Formula  Symmetry  System  Theory  Remark  Valence band maximum below the vacuum level [eV]
hexagonal NpBr3 (0001) surface  P6_3/m, no. 176  film 4.4 angstroms in thickness  DFT (PBEsol)  -  4.75
thortveitite-type Ca2As2O7 (110) surface  -  film 11.1 angstroms in thickness  DFT (PBEsol)  doubtful: the cells may differ in a second way, such as a distortion that only some of them made, so their differences needn't come from the stated change  6.64
trigonal LiGeBiTe3 (11-20) surface  P3m1, no. 156  film 4.3 angstroms in thickness  LAK  -  4.71
monoclinic Bi2SbGaTe6  Pm, no. 6  ultrathin sheet, 1 monolayer  r2SCAN+rVV10  -  5.20